Crystal  Space group  Case  Method  Remark  Result
F⁻ attack on a Si(OH)F2-OSiH3 cluster representing SiO2 with Si–O bond rupture in aqueous medium  -  3 additional explicit water molecules, 1 M etchant, associative mechanism  ωB97M-V/SMD//B3LYP-D4  this method missed its lab check  G_rel of the 4th TS (Si–O bond-breaking step, 25 °C, separated reactants as reference) 33.1 kJ/mol; relative free energy of the product complex (PC) at 25 °C, with the sum of the isolated reactants set to zero -7.4 kJ/mol
gaseous MoH4  -  -  PBE0-D3(BJ)  -  molecular dipole 0.01 D; ε_HOMO -7.32 eV; theoretical HOMO–LUMO gap 5.09 eV; zero point energy 64.2 kJ/mol; absolute entropy at 298 K (standard state) 238 J/(mol K); harmonic frequency of the strongest IR band 1899 cm-1
Si(100)-(2×1):H with one H on each dimer atom  -  etch step (*Si)2(*SiH)Si(OH) + H2O(g) + H2O(g) → (*Si)(*SiH)Si(OH)2 + *SiH + H2O(g) (H2O breaking the Si-Si back bond, with a second H2O as the proton's relay), 1.18 nm² surface cell  transition-state theory on r2SCAN+rVV10  this method missed its lab check on barriers  log10 k_ads→TS (s⁻¹) at 25 °C, adsorbed state as reactant -14.9; log10 k_ads→TS (s⁻¹) at 250 °C, adsorbed state as reactant -4.0; log10 k_ads→TS (s⁻¹) at 600 °C, adsorbed state as reactant 1.7
HfO2:B (12.5 cat%) in the monoclinic P21/c phase with compensating V_O on 3.12% of sites  -  fully relaxed Hf28B4O62 supercell, one special quasi-random structure  DFT (r2SCAN)  not checked against measurements  shortest lattice parameter of the pseudocubic cell 5.125 Å; median of the three pseudocubic lattice parameters 5.139 Å; largest of the three pseudocubic cell lengths 5.280 Å
acetic acid adsorbed on bare amorphous InGaZnO4  -  coverage 0.86 per nm², reacted: split into C2H3O2 (on In and Zn) and H (on O), 1 O-H bond opened  RPBE-D3//r2SCAN+rVV10  not checked against measurements; one small patch, and a learned potential made the glass; other products may be lower  reactive adsorption energy relative to the gas-phase molecule (negative = exothermic) -1.86 eV
BH/Rh(111)  -  surface cell area 1.01 nm²  RPBE//rev-vdW-DF2  -  adsorbate formation energy averaged over the layer, 15.9 nm⁻², with chemical potentials set by BH3(g) and H2(g) -1.48 eV; adsorbate formation energy averaged over the layer, 17.9 nm⁻², with chemical potentials set by BH3(g) and H2(g) -1.29 eV; adsorbate formation energy averaged over the layer, 19.9 nm⁻², with chemical potentials set by BH3(g) and H2(g) -1.16 eV; adsorbate formation energy averaged over the layer, 23.8 nm⁻², with chemical potentials set by BH3(g) and H2(g) -0.86 eV
gas-phase reaction In(iPr-fmd)3 → In(iPr-fmd)2 + iPr-fmd  -  iPr-fmd: N,N'-diisopropylformamidinato  a collision-limit estimate on PBE0-D3(BJ)  not checked against measurements  log₁₀ of the upper-bound high-pressure-limit rate coefficient in s⁻¹ at 200 °C -13.6; log₁₀ of the upper-bound high-pressure-limit rate coefficient in s⁻¹ at 300 °C -7.2; log₁₀ of the upper-bound high-pressure-limit rate coefficient in s⁻¹ at 400 °C -2.7
Cu4KS3  P4/mmm  r2SCAN-relaxed structure  LAK  -  resistivity–mean free path product for transport along a, constant-λ approximation 21.8 ×10⁻¹⁶ Ω m²; resistivity–mean free path product for transport along c, constant-λ approximation 104 ×10⁻¹⁶ Ω m²; resistivity × mean free path (constant MFP, based on direction-averaged conductivity) 29.6 ×10⁻¹⁶ Ω m²